Computed values

| compound | symmetry | method | shear modulus [GPa] | Young's modulus [GPa] | observed |
|---|---|---|---|---|---|
| intermetallic Fe11Co5 | Pm-3m | r2SCAN meta-GGA | 105 | 267 | - |
| RaRuO3 | Pm-3m | r2SCAN meta-GGA | 96 | 241 | - |
| intermetallic V2Pd4Au3 | Immm | r2SCAN meta-GGA | 50 | 136 | - |
| intermetallic TiW2Mn2 | R-3m | r2SCAN meta-GGA | 79 | 202 | - |
| lithium technetium oxide LiTcO4 | F-43m | r2SCAN meta-GGA | 6 | 16 | - |
| Zr2VAl3 | P63/mmc | DFT (PBEsol) | 84 | 204 | - |
| KCr2OsO6 | P6322 | r2SCAN+U | 27 | 70 | - |
| intermetallic Ti3MoFe8 | R3m | r2SCAN meta-GGA | 97 | 241 | - |
| titanium manganese phosphide TiMnP | Pnma | r2SCAN meta-GGA | 123 | 295 | - |
| LiBa2Al(BF4)2F6 | R3 | r2SCAN meta-GGA | 20 | 52 | - |
| K5AgO2S | P4/mmm | r2SCAN+rVV10 | 12 | 33 | - |
| Hf3Se | Cmcm | r2SCAN meta-GGA | 51 | 134 | - |
| lead sulfide PbS | P63/mmc | r2SCAN+rVV10 | 28 | 72 | PbS (cubic, Fm-3m): shear modulus 33 GPa (293 K, polycrystal average from single-crystal data); PbS (rock salt, Fm-3m): Young's modulus 70.2 GPa (ultrasonic sound velocity) |
| Ti3Cr3Ge2Si | P-62m | r2SCAN meta-GGA | 95 | 228 | - |
| gadolinium protactinium oxide GdPaO4 | R-3m | r2SCAN meta-GGA | 91 | 237 | - |
| AgFe2SnC2O4F12 | C2/m | r2SCAN+rVV10 | 21 | 55 | - |